Simulation summary

Q: What does PET-OMat-S (machine-learned potential) give for YCoSi (P4/nmm)?
A: The volume is 17.4 Å³/atom.

Q: What does PBEsol give for CsKLiSb (P2$_1$/m)?
A: The volume is 37.6 Å³/atom.

Task: estimate the SevenNet-0 (machine-learned potential) result for Mo$_3$N$_2$ (R$\bar{3}$m).
Answer: volume 11.4 Å³/atom

Q: What does PBEsol give for CaPbMo$_2$O$_8$ (I$\bar{4}$)?
A: The volume is 13.7 Å³/atom.

Q: What does PBEsol give for Y$_4$RuIr$_2$ (R$\bar{3}$m)?
A: The volume is 21.7 Å³/atom.

Q: What does HSE06 give for monoclinic ordered AgCuAl₀.₅In₀.₅GaSe₂Te₂ (C2, no. 5)?
A: The volume is 27.1 Å³/atom.

Task: estimate the PET-MAD-S 1.6 (machine-learned potential) result for Ca3ZnN (Pm-3m).
Answer: volume 22.8 Å³/atom

Q: What does HSE06 give for Ca3Y3P3TeS2 (Cm)?
A: The volume is 24.6 Å³/atom.